Calculations on AgTeI in P4_1, No. 76 with r2SCAN+rVV10 yield an E_form of -0.2 eV/atom. Calculations on BiSeBr (bismuth selenobromide) in Pmn2_1, No. 31 with r2SCAN+D4 yield an E_form of -0.6 eV/atom. Calculations on NbTeI in C2/m, No. 12 with r2SCAN+rVV10 yield an E_form of -0.6 eV/atom. With r2SCAN, we obtain for VFe2Si in Fm-3m, No. 225 an E_form of -0.4 eV/atom.